Computed values

orthorhombic NbTa2N3 [Amm2], carbon replacing nitrogen (C_N) (next to 2 Nb and 4 Ta), 1 in every 15 substituted by GGA-PBEsol => substitution energy 1.89 eV
trigonal Al10CrW [P312], zinc replacing aluminum (Zn_Al) (site 2 of 5), 1 in every 30 substituted by rev-vdW-DF2 (remark: doubtful: it includes the strain energy of another functional's geometry) => substitution energy 0.59 eV
AuBr [P42/ncm], Se substituting for Br, under +1.2% of biaxial strain in the (001) plane, 1 in 16 by SevenNet-0+D3(BJ) (machine-learned potential) => substitution energy 0.75 eV
MgIn2S4 [I41/amd], Si substituting for In, 1 in 8 by RPBE (remark: doubtful: it includes the strain energy of another functional's geometry) => substitution energy 1.57 eV
monoclinic InAlHgS2Se2 [C2], antimony replacing mercury (Sb_Hg), 1 in every 5 substituted by GGA-PBE => substitution energy 1.48 eV
rhombohedral Al4NiCoRu2 [R-3m], molybdenum replacing ruthenium (Mo_Ru), 1 in every 8 substituted by PW91 (remark: doubtful: it includes the strain energy of another functional's geometry) => substitution energy 2.27 eV
matlockite-type PbFBr, sulfur replacing bromine (S_Br), 1 in every 8 substituted by MACE-MPA-0 (machine-learned potential) => substitution energy 1.96 eV
monoclinic Sn2Si3 [C2/m], antimony replacing tin (Sb_Sn) (next to 1 Si and 3 Sn), 1 in every 12 substituted by r²SCAN => substitution energy 0.38 eV
orthorhombic AlGaMgO4 [Imma], sodium replacing magnesium (Na_Mg), 1 in every 4 substituted by GGA-PBE => substitution energy 4.58 eV
trigonal Cu2CaSrSb2 [P-3m1], lead replacing copper (Pb_Cu), 1 in every 8 substituted by GGA-PBEsol (remark: doubtful: it includes the strain energy of another functional's geometry) => substitution energy 1.67 eV
triclinic In6P5As [P1], selenium replacing phosphorus (Se_P) (site 4 of 5), 1 in every 10 substituted by MS2 (remark: doubtful: it includes the strain energy of another functional's geometry) => substitution energy 0.23 eV
MgCd5Te6 [P3m1], Zn substituting for Cd (site 4 of 5), 1 in 15 by PET-OMat-S (machine-learned potential) => substitution energy 0.02 eV
WMo3S5Se3 [Pm], Cl substituting for Se (next to 3 Mo), 1 in 6 by PBE+D3(BJ) => substitution energy 0.78 eV
C15 Laves phase Pd2Ba [Fd-3m], silver replacing palladium (Ag_Pd), 1 in every 16 substituted by vdW-DF-cx (remark: doubtful: it includes the strain energy of another functional's geometry) => substitution energy 0.78 eV
triclinic Ga6P3Sb2As [P1], cadmium replacing gallium (Cd_Ga) (site 1 of 3), 1 in every 18 substituted by MACE-MPA-0 (machine-learned potential) => substitution energy 0.55 eV
cubic Hf4CN3 [Pm-3m], tin replacing hafnium (Sn_Hf) (next to 6 N), 1 in every 16 substituted by GGA-PBEsol => substitution energy 6.48 eV